First-principles data

RuTa2N3 (space group P3) was studied in MACE-MPA-0 (machine-learned potential), where its lowest optical phonon at the zone centre (negative if imaginary) equals 11.34 cm⁻¹.
Al3CuCo (space group P3m1) was studied in EAM (force field), where its lowest optical phonon at the zone centre (negative if imaginary) equals 106.7 cm⁻¹.
Within r2SCAN, gamma-TiAl (space group P4/mmm) is found to have a lowest optical phonon at the zone centre (negative if imaginary) of 279.5 cm⁻¹.
Within SevenNet-l3i5 (machine-learned potential), Ni2ThGe2 (space group I4/mmm) (under biaxial strain of +1.5% in the (001) plane) is found to have a lowest optical phonon at the zone centre (negative if imaginary) of -65.64 cm⁻¹.
Ti3Hf2CN4 (space group C2/m) was studied in PET-OMat-S (machine-learned potential), where its lowest optical phonon at the zone centre (negative if imaginary) equals 142.9 cm⁻¹.
Within PBEsol, BaPb3Al2Ta2O12 (space group I4mm) is found to have a lowest optical phonon at the zone centre (negative if imaginary) of 41.86 cm⁻¹.
Within PBE, AlGaP2 (space group P3m1) is found to have a lowest optical phonon at the zone centre (negative if imaginary) of 90.05 cm⁻¹.
zinc-blende GaAs (space group F-43m) (-1.5% uniaxial strain along [111]) was studied in PET-OMAD-S (machine-learned potential), where its lowest optical phonon at the zone centre (negative if imaginary) equals 257.1 cm⁻¹.
Within LDA, antiperovskite Ca3NSb is found to have a lowest optical phonon at the zone centre (negative if imaginary) of 112.9 cm⁻¹.
Within PBEsol, SnTiPb2O6 (space group I4mm) is found to have a lowest optical phonon at the zone centre (negative if imaginary) of -68.86 cm⁻¹, a mean electronic relative permittivity of 6.837, a long-wavelength refractive index (mean over directions) of 2.615 and a birefringence (extraordinary less ordinary index) of -0.037.
SiSn (space group R-3m) was studied in PBE+D3, where its lowest optical phonon at the zone centre (negative if imaginary) equals 54.34 cm⁻¹.
Zr3TiO8 (space group C222) was studied in MACE-MPA-0+D3(BJ) (machine-learned potential), where its lowest optical phonon at the zone centre (negative if imaginary) equals 75.28 cm⁻¹.